First-principles data

crystal  case  functional  normal stress (at 0% strain) [GPa]  normal stress (at 3% strain) [GPa]  normal stress (at 6% strain) [GPa]  normal stress (at 9% strain) [GPa]  normal stress (at 12% strain) [GPa]  normal stress (at 15% strain) [GPa]
substitutional W at the Σ5(210)[001] symmetric tilt grain boundary in fcc Cu  W at one atom per 0.14 nm² of GB, loading along the GB normal at 0 K, no Poisson relaxation, 30-site bicrystal cell, narrowest dimension 3.6 Å, GB separation 12 Å, strain from clean bicrystal length L_0, σ > 0 in tension  RPBE  -2.4  2.9  7.3  10.7  13.2  14.9